{"formula": "Sr2TcO4", "sg": "I4/mmm", "xc": "DFT-HSE06", "remark": "doubtful: it includes the strain energy of another functional's geometry", "enthalpy of formation [eV atom⁻¹]": -2.33}
{"formula": "Li8Be4Sn3Ge", "sg": "P-43m", "xc": "DFT-r2SCAN", "enthalpy of formation [eV atom⁻¹]": -0.22}
{"formula": "BaLaZn2Si2", "sg": "P-3m1", "xc": "TM", "remark": "doubtful: it includes the strain energy of another functional's geometry", "enthalpy of formation [eV atom⁻¹]": -0.53}
{"formula": "LaNiSi2", "sg": "R-3m", "xc": "PET-OMat-S (machine-learned potential)", "enthalpy of formation [eV atom⁻¹]": -0.78}